HoPm2Cs3S6 [C2/m]
functional: r2SCAN+rVV10
formation energy per atom: -2.15 eV/atom

RbBe2ScCl8 [R-3]
functional: r2SCAN+rVV10 shifted to the HSE06 gap
refractive index at 589 nm (E ⊥ c): 1.79
refractive index nc at 589 nm: 1.80

C5H6AgClN4O6 [P-1]
functional: r2SCAN+rVV10
ΔE(VB1–VB2): 0.54 eV

ZrRhSn [P-62c]
functional: r²SCAN
average Bader charge of Zr: 1.61 e
average Bader charge of Rh: -1.48 e
average Bader charge of Sn: -0.14 e

AlGaZnTe4 [I-4]
functional: r2SCAN+rVV10
mn* parallel to the (001) plane: 0.40 m_e
electron mass parallel to the c-axis: 0.26 m_e

WVLi2O6 [P1]
functional: r2SCAN+U
total magnetic moment per atom: 0.00 Bohr magnetons per atom

AuCu5 [P4/mmm]
functional: r²SCAN
plasma frequency ωp: 8.04 eV
root-mean-square Fermi velocity: 10.5 ×10⁵ m/s
λ × ρ0: 8.37 ×10⁻¹⁶ Ω m²
minimum plasma frequency: 7.80 eV
largest principal plasma frequency: 8.49 eV
ρλ along the most favorable axis: 8.24 ×10⁻¹⁶ Ω m²

Ga2Zn3La3 [Cmcm]
functional: r²SCAN
imaginary dielectric function ε2 (interband only) at 3 eV: 11
imaginary dielectric function ε2 (interband only) at 5 eV: 7.8